First-principles data

According to GGA-PBE, a (11-20) slab of C2 N2 Nb3 V1 (P-6m2, hexagonal) (7.3 Å film) has a γ_surf of 1.63 J/m².